rev-vdW-DF2 predicts that ReTe2 (space group R3m) has a density of 9.392 g/cm³, a mean distance to the nearest neighbour of 2.702 Å, a lattice constant a of 3.699 Å, a lattice constant c of 19.75 Å and a mean distance from the Re site to its 6 nearest neighbours of 2.702 Å. Measurements on ReTe2 (orthorhombic, Pbca) find a density of 9.712 g/cm³ (X-ray density). GGA-PBEsol gives V2STe2 (space group P-6m2) (shear strain of +3.6% between the [1-100] and [11-20] directions) a spin polarisation near the Fermi level of -51.68 %, a largest spin moment on one atom of 1.088 μB, an energy relative to the unstrained cell of 1.431 meV/atom and a shear stress of 0.724 GPa. GLLB-SC gives indium germanate (space group Fd-3m) (+3.6% (001) biaxial strain) (remark: doubtful) a hole mass (harmonic mean over directions) of 1.205 m_e. GGA-PBEsol predicts that GePbCSn (space group P3m1) has a lattice constant a of 3.517 Å, a lattice constant c of 16.28 Å, a density of 7.820 g/cm³ and a mean distance to the nearest neighbour of 2.466 Å. MACE-MPA-0 (machine-learned potential) predicts that Sr2ZrGeO6 (space group Amm2) has a volume of 14 Å³ per atom. GGA-PBE gives CrMnTe2 (space group R3m) a formation energy of 0.0 eV per atom. PET-OMat-S (machine-learned potential) gives GaAlN2 (space group P3m1) (-2% (0001) biaxial strain) an energy relative to the unstrained cell of 12.39 meV/atom and a mean in-plane stress, positive in tension of -9.239 GPa. B3LYP predicts that K3PBr6 (space group Fm-3m) has a theoretical band gap of 3.8 eV. GGA-PBEsol gives Pb3S2Se (space group P-3m1) (uniaxial [11-20] strain of +1.5%, laterally clamped) a mean distance to the nearest neighbour of 2.975 Å, a shortest distance from Pb to its first shell of neighbours of 2.953 Å and a longest distance from Pb to its first shell of neighbours of 3.057 Å. r²SCAN gives calcia a melting point of 2945 K. In the lab, it shows a melting point of 3183 K. GGA-PBEsol gives Ga2ScAlO6 (space group P1) (+1% (100) biaxial strain) a theoretical smallest direct gap of 3.153 eV. r2SCAN+SOC predicts that In2CN (space group P4/mmm) (cell parameters taken from Zr2CN) has a density of states within about 0.2 eV of the Fermi level of 0.411 states/eV per atom and a mean Fermi velocity of 5.494 10⁵ m/s.